Computed values

Within HSE06-D3(BJ)//r²SCAN+rVV10, the reaction HfCp2Cl2 → Hf(C5H5)2Cl* + Cl* (HfCp2Cl2 = dichlorobis(cyclopentadienyl)hafnium) on a-Al2O3 slab with 7.2 surface OH per nm² (1.11 nm² surface unit cell) (remark: not checked against measurements; one patch of a glass that a learned potential made; the product isn't quite the equation's; the slab has a lower form) is found to have a reaction energy before product desorption, relative to the separated reactants of -1.64 eV.

In at the Cu Σ3 (112)[1-10] symmetric tilt GB (fcc) (one solute per 0.63 nm² of boundary area) was studied in r2SCAN meta-GGA (remark: only its sign was checked against measurements), where its Δ(2γ_int) per solute atom in the Rice-Wang model, solute in the as-cleaved position (negative = embrittling) equals -0.48 eV and its ΔW_sep per unit area, no solute redistribution after cleavage equals -0.12 J/m^2.

Interstitial N in Pb2ZrTiO6 [R3m] was studied in r2SCAN meta-GGA (remark: the spin is unsure; a lower state may be missing; the guest may have taken a host atom's site), where its unpaired electron count at charge -3 equals 0.0.

the gas-phase reaction GeMe3(OSiH3) → GeMe2(OSiH3) + Me was studied in ωB97M(2)//PBE0-D3(BJ), where its reaction enthalpy for bond cleavage at 298 K equals 344.6 kJ/mol.

decomposition of adsorbed SiH2CH2CHCH2 to adsorbed CH2CHCH2 and adsorbed SiH2 on Ni/Si-terminated NiSi(111) was studied in optB88-vdW//rev-vdW-DF2 (remark: the same calculation in rev-vdW-DF2 missed its lab check), where its activation barrier relative to the adsorbed reactant equals 1.05 eV.

Within ωB97M-V/SMD//B3LYP-D4, the second transition state in the aqueous cleavage of the Ga-As bond of Ga(OH)2(H2O)-AsH2 (a cluster model of GaAs) by acid hydrolysis with H3O⁺ (1 further explicit water, etchant at 1 mol/L, hydrolysis; at this point: Ga-As breaks) (remark: the vibrations don't confirm a saddle) is found to have a WBI of the Ga–As bond to the leaving group of 0.11, a q_IAO(central Ga) of 1.40 e and a leaving-arsenic IAO charge of 0.14 e.

the gas-phase dissociation MoOBr⁺ → MoO⁺ + Br was studied in ωB97M-V//ωB97X-D3(BJ) (remark: not checked against measurements; a ground state's spin is unsure), where its D(0 K) equals 3.40 eV.

Within r²SCAN+rVV10, a slab model of the orthorhombic Pca21 ZrO2 (101) surface (free-standing, 8 cation layers) (polar axis along c, 2 H2O adsorbed on each surface and 1 H⁺ transferred from the positive to the negative surface per 37 Å² cell) (remark: not checked against measurements) is found to have a mean distance from OH to its 3 neighboring cations at the surface with positive polarization charge of 2.33 Å and a mean Bader charge of μ_3-OH on the face at the positive end of the polarization of -0.72 e.

Within r²SCAN+rVV10//rev-vdW-DF2, the surface step WBr5* + Al* → WBr4* + AlBr* on the (110) face of tungsten (remark: the same calculation in rev-vdW-DF2 missed its lab check; the saddle has no imaginary mode on a rigid slab; close to its periodic image, so may depend on the cell's size; a lower minimum lies just before the saddle; further bonds break past the saddle; the top lies below the separated reactants or products) is found to have an activation energy relative to the separately adsorbed reactants of -0.13 eV.

an isolated system of one neutral silicon atom and one neutral platinum atom (lowest electronic state found, unrestricted calculation) was studied in scalar-relativistic r²SCAN, where its number of unpaired electrons (n_α − n_β) at r = 0.6 Å equals 2, its number of unpaired electrons (n_α − n_β) at r = 0.7 Å equals 2, its number of unpaired electrons (n_α − n_β) at r = 0.8 Å equals 2, its number of unpaired electrons (n_α − n_β) at r = 0.9 Å equals 2, its number of unpaired electrons (n_α − n_β) at r = 1 Å equals 2 and its number of unpaired electrons (n_α − n_β) at r = 1.1 Å equals 2.

brookite TiO2 with 1 Pb for Ti and 1 O vacancy in 16 formula units (lowest arrangement found, stress-free) was studied in DFT (PBEsol) (remark: the same calculation in r2SCAN+rVV10 missed its lab check; the rutile cell is partly reconstructed; the rutile cell can't hold a distortion that may lower it; the brookite cell is partly reconstructed; these methods wrongly put other TiO2 phases below rutile; the brookite cell's phonons weren't tested), where its energy relative to rutile equals -62.6 meV per formula unit.

adsorbed C2H2 on Ru(0001) was studied in rev-vdW-DF2 (remark: this method missed its lab check), where its surface binding energy of the adsorbate, E_b (negative if bound) equals -3.22 eV and its formation energy ΔE_f with respect to gaseous CH4 and H2 equals 1.29 eV.

loss of one H atom from adsorbed Ta(C2H5)I4 to the surface, forming Ta(C2H4)I4* and H*, on Al-terminated Al3Ta(110) was studied in optB88-vdW//rev-vdW-DF2 (remark: the same calculation in rev-vdW-DF2 missed its lab check), where its activation barrier relative to the adsorbed reactant equals 1.44 eV.

Within DFT (PBEsol), a single Al adatom on α-cristobalite SiO2(101) with 4.9 F per nm² (unreacted with the surface) (remark: the same calculation in r2SCAN+rVV10 missed its lab check) is found to have an energy required to remove the adatom from the surface to vacuum as a free atom of 0.16 eV.

Within ωB97M-V/SMD//B3LYP-D4, the aqueous cleavage of the Si-N bond of Si(NHSiH3)(OSiH3)(OH)-NHSiH3 (a cluster model of silicon oxynitride) by HF (3 further explicit waters, etchant at 1 mol/L, associative path) (remark: this method missed its lab check; ωB97M-V's Si-N barriers are far below those from measured etch rates) is found to have a gas-phase electronic term ΔE‡_gas of the Gibbs energy of activation at 25 °C of -24.3 kJ/mol, a continuum solvation contribution to ΔG‡ at 25 °C of 9.8 kJ/mol, a ΔZPE‡ at 25 °C of 12.9 kJ/mol, a thermal enthalpy contribution to the Gibbs free energy of activation at 25 °C of -0.4 kJ/mol and an entropic component of the activation free energy (−TΔS, 25 °C) of 53.7 kJ/mol.

An O atom (neighbours In at 2.08 Å (which has 4 O), In at 2.10 Å (5 O), In at 2.23 Å (5 O), In at 2.56 Å (6 O)) in low-density amorphous InGaZnO4 (4.75 g/cm³) (sample 1, generated by quenching, no defect introduced, smeared by 1 eV, energy axis anchored to the peak position measured for ZnO) was studied in LAK with a full core hole on r²SCAN geometries (remark: such values missed their lab check; a learned potential made the glass), where its X-ray absorption onset E_onset at the O K edge (0.25 Mb criterion) equals 531.35 eV, its centre of gravity of the oxygen K-edge X-ray absorption spectrum over 528–548 eV equals 538.28 eV, its position of the 1st of 4 absorption peaks at the O K edge equals 532.6 eV, its O K-edge absorption peak energy (2nd of 4 peaks) equals 538.4 eV, its oxygen K-edge NEXAFS peak position (3rd peak out of 4) equals 541.0 eV and its energy position of peak 4 of 4 in the O K-edge X-ray absorption near-edge structure equals 546.0 eV.

An Al atom (in C2H6Al; bonded to 2 C, and to 2 Ru of the surface) of reacted AlHMe2 (split into C2H6Al (on Ru) and H (on Ru)) on bare RuAl(110) (coverage 1.00 per nm²) was studied in PBEsol ΔSCF on r²SCAN+rVV10 geometries (remark: its lab check passed, but had no case like this; its calibration, in a metal, may not carry over; other products may be lower), where its Al 2p3/2 core-electron binding energy (CEBE) from E_F on a scale anchored to one measured line equals 72.66 eV.

The reaction Si (adatom) + Al (top layer) → Si (top layer) + Al (adatom) (an adatom's exchange into the top layer) on clean (11-20) surface of AlN (surface cell area 1.07 nm²) was studied in r²SCAN+rVV10 (remark: not checked against measurements), where its reaction energy equals -0.38 eV.

An ordered monolayer of the phosphonic acid C4H11O3P (R-PO(OH)2 → RPO3H* + ½ H2, R = butyl) on clean Mo(110) single-crystal surface (molecules packed at 4.09 per nm², 2 to a cell) was studied in optB88-vdW on rev-vdW-DF2 geometries (remark: this kind of calculation missed its lab check; such changes were mostly too negative; noisy by about 0.05 eV), where its overlayer-induced change in work function ΔW equals -2.58 eV.

The model's only Si atom bonded to three O and one H in the amorphous SiO2 in a stack of SiO2/Si0.75Ge0.25(001) system with the in-plane lattice parameter fixed to that of Si was studied in PBEsol on HSE06 geometries (remark: atoms' shifts narrowly missed their lab check; one small model of the interface; the alloy is an ordered stand-in; the frozen core made Si's shifts 12% too large in test molecules; includes this model's interface dipole), where its initial-state Si 2p binding-energy shift (relative to the mean line inside the Si0.75Ge0.25) equals 1.08 eV.

Within a collision-limit estimate on PBE0-D3(BJ) with Lindemann falloff, the gas-phase reaction AlH2(hfac) → AlH2 + hfac (hfac: hexafluoroacetylacetonate) (remark: not checked against measurements) is found to have a decadic logarithm of the maximum rate coefficient in s⁻¹ at 300 °C in 100 Pa of N2 of -30.8.

The reaction Cl* + H* → HCl(g) (recombinative desorption) at an atom of a step's edge and the lower terrace's nearest (Si-Cl and C-H) on otherwise hydrogen-terminated 4H-SiC(000-1) surface with steps one bilayer high (surface cell area 2.62 nm²) was studied in HSE06-D3(BJ)//r²SCAN+rVV10 (remark: r2SCAN+rVV10 missed its lab check on barriers; the saddle may be that of another motion), where its activation energy equals 4.36 eV, its backward barrier from the adsorbed products equals 0.05 eV and its overall barrier height, largest energy difference between any state and a later, higher one, counting desorption equals 4.81 eV.

In on Hf's site at the I2 stacking fault on (0001) in Hf [P63/mmc] was studied in r2SCAN meta-GGA, where its nearest-neighbour distance of In at the site closest to the fault plane equals 3.16 Å, its distance between In and its closest neighboring atom, far from the fault equals 3.135 Å and its relaxation volume far from the fault equals -1.6 Å3.

the vapor-phase conversion of GaF3 and SiH2Cl2 into GaHF2 and SiHCl2F by exchange of ligands was studied in ωB97X-D3(BJ), where its entropy of activation at 298 K and 1 bar (singlet pathway, from separated reactants) equals -162.5 J/(mol K) and its zero-point energy correction to the activation enthalpy from separated reactants (singlet pathway) equals 3.9 kJ/mol.

the gas-phase reaction Sr(hfac)2 → Sr(hfac) + hfac (hfac: hexafluoroacetylacetonato) was studied in ωB97M-V//PBE0-D3(BJ) (remark: not checked against measurements), where its reaction enthalpy for bond cleavage at 298 K equals 522.8 kJ/mol, its Gibbs energy change on reaction at 298 K and 1 bar equals 462 kJ/mol, its Gibbs energy change on reaction at 500 K and 1 bar equals 417 kJ/mol and its Gibbs energy change on reaction at 700 K and 1 bar equals 371 kJ/mol.

Within one-shot HSE06 on r²SCAN+rVV10 orbitals and geometries, a free-standing (011) film of 8 cation layers cut from polar orthorhombic (Pca21) Hf0.5Zr0.5O2 (polar axis c, Hf and Zr in alternate planes, with 1 × (F⁻ added on the positive face and O replaced by F on the negative face) per 37 Å² cell) (remark: not checked against measurements; the k-mesh can miss a band edge) is found to have an ionization energy I at the face with positive polarization charge of 9.03 eV, an ionization energy of the negative polar surface of 7.00 eV, a χ (P⁺ surface) of 3.70 eV, an electron affinity χ of the negatively poled surface of 1.67 eV and a calculated E_g (counting any surface states) of 5.33 eV.

Within B2GP-PLYP-D3(BJ)//ωB97X-D3(BJ), vapor-phase SiCl3(NH2) splitting into neutral SiCl3 and NH2 fragments (remark: not checked against measurements) is found to have a bond dissociation energy (BDE) at 0 K of 4.62 eV.

Within r2SCAN meta-GGA, the midpoint of the slip by 1/2[1-11] on (110) in a random bcc Mo0.917Nb0.083 alloy (without segregation) (remark: not checked against measurements) is found to have a generalized stacking-fault energy γ_GSF of 1599 mJ/m².

dissociative electron ionisation of an isolated PbOF2 molecule into PbOF⁺, atomic fluorine and 2 outgoing electrons was studied in ωB97M-V//ωB97X-D3(BJ) (remark: not checked against measurements; a ground state's spin is unsure), where its 0 K thermochemical limit for the reaction equals 11.95 eV.

The reaction AlH2* + F* + H2(g) → AlH3* + HF(g) at a top Al atom (originally bonded to 4 F and 2 O) on AlOF in the amorphous phase (rebuilt surface geometry, in-plane cell area 1.39 nm²) was studied in rev-vdW-DF2//r²SCAN+rVV10 (remark: not checked against measurements; a state may be metastable; one site of one small amorphous model), where its ΔE_uptake of the ligand equals 3.24 eV.

polar orthorhombic (Pca21) HfO2 with Te on 6.25% of the cation sites (stress-free, one quasi-random Hf30Te2O64 cell, single domain, axis 1 the long one and 3 along the polarization as counted from fluorite) was studied in HSE06 hybrid DFT (remark: not checked against measurements), where its elastic modulus C11 equals 357 GPa, its elastic modulus C22 equals 393 GPa, its elastic modulus C33 equals 391 GPa, its elastic modulus C23 equals 125 GPa, its elastic modulus C13 equals 104 GPa and its elastic modulus C12 equals 139 GPa.

Within TASK on r²SCAN geometries, Si3Ge (P-4m2) with a substitutional Te concentration of 7.5×10²⁰/cm³ (2.08% of Si lattice sites) (ordered alloy, periodic array of neutral dopants, site beside 2 Si and 2 Ge, at the undoped r2SCAN lattice, site symmetry mm2, no spin-orbit coupling) (remark: not checked against measurements; another form is close in energy, and other methods may prefer it) is found to have a ratio of free-electron concentration to dopant concentration of 2.